[DFT (PBEsol)] tetragonal Mg₂YPO₂ (space group No. 139), with the lattice vectors of Mg₂ScPO₂: average DOS within approximately ±0.2 eV of the Fermi level = 0.020 states/eV per atom
[hybrid DFT (HSE06)] trigonal ScInAlN₃ (space group No. 156), uniaxial strain ∥ [11̄00]: -4.5%, transverse dimensions constant: calculated E_gap = 2.68 eV
[DFT (LDA)] cubic CeRu₄P₁₂ (space group No. 204), at 4 GPa (remark: doubtful: the gap is so narrow that the bands may be crossed or inverted): calculated E_gap = 0.13 eV; vs experiment: CeRu4P12 (filled skutterudite, Im-3) at ambient pressure: band gap 0.08 eV (NMR)
[MACE-MPA-0+D3(BJ) (machine-learned potential)] GaAlSb2 (space group P3m1): Hill shear modulus = 25.93 GPa, modulus of elasticity (Hill average) = 67.63 GPa, C11 = 93.95 GPa, C12 = 45.13 GPa, C13 = 32.63 GPa, C33 = 109.7 GPa
[rev-vdW-DF2] SnGeS2 (space group Pmn21), +1.5% shear strain between [001] and [010]: calculated E_gap = 0.81 eV
[DFT (r2SCAN)] tetragonal SnGeN₂ (space group No. 122): volume per atom = 14.5 Å3/atom
[rev-vdW-DF2] tetragonal ZnSnS₂ (space group No. 99): volumetric mass density = 4.481 g/cm3, average nearest-neighbor distance = 2.501 Å, unit cell dimension a = 4.806 Å, c-axis length = 15.93 Å, average of the 4 shortest interatomic distances from the S site = 2.582 Å
[DFT (PBE)] cubic WNi₂Al (space group No. 225), at 12 GPa: volume per atom = 12.3 Å3/atom
[DFT (LDA)] orthorhombic Hf₂ZrGeO₈ (space group No. 25): volume per atom = 10.4 Å3/atom
[RPBE] B3 AgCl, uniaxial strain ∥ [110]: +3%, transverse dimensions constant: E(ε) − E(0) = 1.469 meV per atom, uniaxial stress (tension positive) = 0.913 GPa
[vdW-DF-C09] orthorhombic Nb₃MoS₈ (space group No. 25), uniaxial strain ∥ [001]: +2%, transverse dimensions constant (remark: doubtful): average DOS within approximately ±0.4 eV of the Fermi level = 0.578 states/eV per atom
[SevenNet-l3i5 (machine-learned potential)] tetragonal CuCo₇ (space group No. 123) (remark: without LO-TO splitting): ω_max(Γ) = 246 cm⁻¹